Calculated properties

PBEsol predicts that CSiO4 in I41md, tetragonal has a total (electronic + ionic) dielectric constant of 6.1.
r²SCAN+D3(BJ) gives Cd3Br4Cl2 in P-1, triclinic (-1.2% biaxial strain in the (100) plane) a total energy per atom referenced to zero strain of 1.967 meV atom⁻¹ and an average in-plane normal stress (+ tensile, − compressive) of -0.807 GPa.